Simulation summary

rev-vdW-DF2//r2SCAN+rVV10 gives the reaction Si-H* + NiCp2 → Si-Ni(C5H5)* + CpH (ligand exchange on a hydrogen-ended surface) on Si(100) (2×1) surface with two H per dimer, one on each dimer atom (surface cell area 1.18 nm²) (remark: not checked against measurements; includes a rearrangement after desorption) an energy required to desorb the gaseous product of -0.09 eV.
HSE06-D3(BJ)//r2SCAN+rVV10 gives the etch step (*O)2Si(OH)2 + HF(g) + H2O(g) → (*O)SiF(OH)2 + *OH + H2O(g) (HF breaking the Si-O back bond, with H2O as the proton's relay) on amorphous SiO2 with an OH coverage of 4.1 nm⁻² (one Si at the site coordinated before the step to O at 1.60, 1.63, 1.64 and 1.64 Å, 1.45 nm² simulation cell) (remark: not checked against measurements; a better way to the gas may need less; one patch of a glass that a learned potential made; one site of one small amorphous model; the surface is metastable, as it has a lower form) an E_des(product) of 0.62 eV.
rev-vdW-DF2//r2SCAN+rVV10 gives the reaction N-H* + Mg(EtCp)2 → N-Mg(EtCp)* + EtCpH (first ligand exchange) on (0001)-oriented beta-Si3N4 with surface concentrations of 6.0 NH2/nm2 and 6.0 NH/nm2 (1.50 nm² surface cell) (remark: not checked against measurements; includes a rearrangement after desorption) a ΔE_des (gaseous product) of -0.06 eV.